Computed values

With r2SCAN, we obtain for TiHf₂TaSi₄ (No. 47) (-0.75% uniaxial strain parallel to [100]) a largest Hf–ligand distance in the first coordination shell of 3.047 angstrom and a mean strain normal to the load axis of 0.223 %. Calculations on HfGeSeTe₃ (No. 36) (at a pressure of 2 GPa) with r²SCAN+D3(BJ) yield a largest Hf–ligand distance in the first coordination shell of 2.986 angstrom and a ΔV/V_0 of -6.473 %.